When B3 LiCl(110) (15.4 Å film) is calculated with HSE, the surface energy γ is 0.2 J m-2.
We ran r²SCAN on ZnZr<sub>2</sub>C(001) (Cmcm) (4.5 Å film) and found that its surface energy γ is 1.7 J m-2.
When FePdOTe(100) (P4/nmm) (5.8 Å film) is calculated with r²SCAN (remark: doubtful: it includes the strain energy of another functional's geometry), the surface energy γ is 0.7 J m-2.
When PbAgPr(10-10) (P6<sub>3</sub>mc) (8.4 Å film) is calculated with GGA-PBEsol (remark: not the ground state), the surface energy γ is 1.2 J m-2.
We ran HISS on GaLiO<sub>2</sub>(110) (I-42d) (9.5 Å film) (remark: doubtful: it includes the strain energy of another functional's geometry) and found that its surface energy γ is 1.4 J m-2.
We ran HSE on AlCdCuTe<sub>3</sub>(010) (Cm) (8.7 Å film) and found that its surface energy γ is 0.3 J m-2.
We ran PET-MAD-S 1.6 (machine-learned potential) on Zr<sub>3</sub>YC<sub>2</sub>S<sub>2</sub>(11-20) (P3m1) (6.9 Å film) and found that its surface energy γ is 2.1 J m-2.
When NbZrN(100) (P4/nmm) (6.6 Å film) is calculated with TM (remark: doubtful: it includes the strain energy of another functional's geometry), the surface energy γ is 2.7 J m-2.
When Li<sub>2</sub>O(001) (P4<sub>2</sub>/mnm) (9.2 Å film) is calculated with SCAN (remark: doubtful: it includes the strain energy of another functional's geometry), the surface energy γ is 1.3 J m-2.
We ran HSE on the (010) surface of TiRh6Al5 (Cmmm) (12.6 Å film) (remark: doubtful: it includes the strain energy of another functional's geometry) and found that its surface energy γ is 1.8 J m-2.
When the (110) surface of Co4Cu (I4/m) (11.7 Å film) is calculated with r²SCAN, the surface energy γ is 2.7 J m-2.
When the (101) surface of RhPt5Pd4 (P4/mmm) (10.9 Å film) is calculated with HSE (remark: doubtful: it includes the strain energy of another functional's geometry), the surface energy γ is 1.8 J m-2.
When AlAg<sub>2</sub>Y(110) (Fm-3m) (9.5 Å film) is calculated with SevenNet-l3i5 (machine-learned potential), the surface energy γ is 0.9 J m-2.
We ran HSE on Sc<sub>3</sub>O(11-20) (P6<sub>3</sub>22) (8.4 Å film) (remark: doubtful: it includes the strain energy of another functional's geometry) and found that its surface energy γ is 1.5 J m-2.
We ran r²SCAN on Co<sub>3</sub>Fe<sub>3</sub>Mn(11-20) (R3m) (3.7 Å film) (remark: doubtful) and found that its surface energy γ is 2.2 J m-2.
We ran GGA-PBEsol on the (110) surface of Y3NbRu4 (P4/mmm) (9.3 Å film) and found that its surface energy γ is 1.8 J m-2.
We ran r2SCAN+rVV10 on Al<sub>5</sub>GaMn<sub>4</sub>(010) (C2/m) (7.9 Å film) and found that its surface energy γ is 1.8 J m-2.
We ran GGA-PBEsol on the (110) surface of Cr4Al (I4/m) (9.0 Å film) and found that its surface energy γ is 3.7 J m-2.
When W<sub>4</sub>Ti<sub>3</sub>(010) (Fmm2) (11.3 Å film) is calculated with AM05 (remark: doubtful: it includes the strain energy of another functional's geometry), the surface energy γ is 3.0 J m-2.
When the (100) surface of Hf5In2 (C2/m) (18.9 Å film) is calculated with MACE-MPA-0 (machine-learned potential), the surface energy γ is 1.7 J m-2.
When Y<sub>2</sub>SiSe(110) (I4<sub>1</sub>/amd) (8.1 Å film) is calculated with r²SCAN, the surface energy γ is 1.4 J m-2.
When AlZnCuNi(110) (P4mm) (6.1 Å film) is calculated with r2SCAN+rVV10, the surface energy γ is 1.8 J m-2.
When the (10-10) surface of Cu11Al (P-62m) (11.4 Å film) is calculated with r2SCAN+D3(BJ), the surface energy γ is 2.4 J m-2.
When InCuAg<sub>3</sub>(100) (Pnma) (7.0 Å film) is calculated with HSE (remark: doubtful: it includes the strain energy of another functional's geometry), the surface energy γ is 1.0 J m-2.
When ZnHf<sub>2</sub>Si(110) (P2<sub>1</sub>/m) (8.9 Å film) is calculated with HSE (remark: doubtful: it includes the strain energy of another functional's geometry), the surface energy γ is 2.5 J m-2.
When V<sub>2</sub>Nb<sub>2</sub>C<sub>3</sub>(110) (C2/m) (8.7 Å film) is calculated with HSE (remark: doubtful: it includes the strain energy of another functional's geometry), the surface energy γ is 3.2 J m-2.
We ran vdW-DF3-opt2 on the (100) surface of Y2Cu2O5 (C2/m) (11.5 Å film) (remark: doubtful: it includes the strain energy of another functional's geometry) and found that its surface energy γ is 0.9 J m-2.
When Al<sub>2</sub>Ru<sub>3</sub>Ti(010) (Cmmm) (12.7 Å film) is calculated with r²SCAN, the surface energy γ is 2.3 J m-2.
When Ta<sub>2</sub>Cr<sub>2</sub>C<sub>3</sub>(110) (C2/m) (8.6 Å film) is calculated with HISS (remark: doubtful: it includes the strain energy of another functional's geometry), the surface energy γ is 3.4 J m-2.
We ran LDA on Al<sub>5</sub>PAsSb<sub>3</sub>(010) (Imm2) (6.3 Å film) (remark: doubtful: it includes the strain energy of another functional's geometry) and found that its surface energy γ is 0.8 J m-2.
We ran PET-OMat-S+D3(BJ) (machine-learned potential) on the (100) surface of Mg2Zn3S5 (Imm2) (7.7 Å film) and found that its surface energy γ is 0.7 J m-2.
We ran HSE on RhV<sub>7</sub>(100) (I4/mmm) (4.2 Å film) (remark: doubtful: it includes the strain energy of another functional's geometry) and found that its surface energy γ is 2.9 J m-2.